Computed values

SnSiO3 (space group Cmcm) by DFT-r2SCAN -> calculated density 5.516 g/cm3, mean distance to the closest neighbouring atom 1.875 angstrom, unit cell dimension a 2.745 angstrom, b 12.21 angstrom, lattice parameter c 6.995 angstrom, average distance from the Sn site to its 8 nearest neighbors 2.600 angstrom
Zn8Se5STe2 (space group F222) by DFT-r2SCAN -> calculated density 6.220 g/cm3, mean distance to the closest neighbouring atom 2.578 angstrom, unit cell dimension a 7.692 angstrom, b 10.66 angstrom, lattice parameter c 15.69 angstrom, average distance from the Zn site to its 6 nearest neighbors 2.726 angstrom
Ta$_2$MoS$_2$Se$_4$ (space group P3m1) by r²SCAN+rVV10 -> calculated density 7.194 g/cm3, mean distance to the closest neighbouring atom 2.535 angstrom, unit cell dimension a 3.364 angstrom, lattice parameter c 19.74 angstrom, average distance from the Ta site to its 6 nearest neighbors 2.576 angstrom
BaLaNiSbO$_6$ (space group Cm) by DFT-PBEsol -> calculated density 7.141 g/cm3, mean distance to the closest neighbouring atom 2.106 angstrom, unit cell dimension a 9.794 angstrom, b 5.655 angstrom, lattice parameter c 5.708 angstrom, lattice angle β of the conventional cell 125.6 °
GeBi$_2$Te$_4$ (space group I-4m2) by DFT-r2SCAN -> calculated density 7.067 g/cm3, mean distance to the closest neighbouring atom 3.044 angstrom, unit cell dimension a 6.203 angstrom, lattice parameter c 12.22 angstrom, average distance from the Bi site to its 6 nearest neighbors 3.115 angstrom [lab value: GeBi2Te4 (trigonal, R-3m): density = 7.512 g/cm³ (calculated from X-ray cell)]
Cu3Au-type PdCu$_3$, uniaxially strained by -0.75% along [110] by DFT-r2SCAN -> calculated density 9.946 g/cm3, mean distance to the closest neighbouring atom 2.581 angstrom, shortest Pd–neighbor distance in the first coordination shell 2.581 angstrom, longest Pd–neighbour distance in the first coordination sphere 2.602 angstrom, ⟨ε$_⊥$⟩ 0.252 %
NaSrGeNbO$_6$ (space group F-43m) by DFT-HSE06 -> calculated density 5.412 g/cm3, mean distance to the closest neighbouring atom 2.062 angstrom, unit cell dimension a 7.701 angstrom, average distance from the Ge site to its 6 nearest neighbors 1.887 angstrom
TaRbCs2S2Se2 (space group Cmm2, no. 35) by DFT-HSE06 -> calculated density 4.063 g/cm3, mean distance to the closest neighbouring atom 2.741 angstrom, unit cell dimension a 10.58 angstrom, b 13.10 angstrom, lattice parameter c 8.893 angstrom